According to r²SCAN+rVV10, C11H14O5 (space group P21, #4) has a calculated least direct gap of 3.81 eV.